With r²SCAN on HSE06 geometries, we obtain for the carbon–scandium complex (C_O–Sc_Hf) in monoclinic hafnium(IV) oxide (P2₁/c) (charge +2, spin 1/2, on the O site with 3 Hf at a mean 2.08 Å, about C1 symmetry, nucleus: O with 1 C at 1.42 Å and 3 Hf at 2.20 to 2.56 Å, 1.42 Å from the atom with the most spin) an oxygen-17 quadrupole coupling constant (QCC) of -7.77 MHz and a net unpaired spin inside the atomic Voronoi polyhedron of 0.084 electrons.